Simulation summary

Pt3TeSe5 (R3); rVV10; formation energy from the elements: -0.3 eV per atom